Calculated properties

Ga$_{5}$P$_{2}$As$_{2}$Sb in R3m was studied in MACE-MPA-0 (machine-learned potential) (remark: without LO-TO splitting), where its highest-frequency Γ mode without LO–TO splitting equals 348 cm⁻¹.

Within PET-MAD-S 1.6 (machine-learned potential), Zr$_{2}$SnPbH$_{6}$ in Amm2 (remark: doubtful: the cell and its end members may not have kept one structure) is found to have an energy relative to the composition-weighted average of ZrSnH$_{3}$ and ZrPbH$_{3}$ in their Cmcm forms of 6.091 meV atom⁻¹.